DFT results

| Formula | System | Method | Remark | Intrinsic activation energy of the surface step, from the adsorbed reactant [eV] | Transition-state energy relative to the gas-phase reactant [eV] |
|---|---|---|---|---|---|
| reaction Rh(C2H4)2(acac)* → Rh(C2H4)(acac)* + C2H4* on Rh(211) precovered with 11.2 B per nm² | 1.78 nm² cell, acac: acetylacetonate | optB88-vdW//rev-vdW-DF2 | the same calculation in rev-vdW-DF2 missed its lab check on clean surfaces' barriers; DFT didn't follow the whole path | 0.16 | -2.65 |